Simulation summary

Task: estimate the result of a mean-field microkinetic model on optB88-vdW//rev-vdW-DF2 (worse than guessing on published processes) for thermal ALD of W on W(110) using WF₆ and B₂H₆ (doses: 10 Pa for 2 s then 100 Pa for 10 s, with 5 s purges) (remark: this model missed its lab check; self-limited growth, with solid WB favoured).
Answer: net W growth per cycle at 200 °C 5.0 atoms/nm²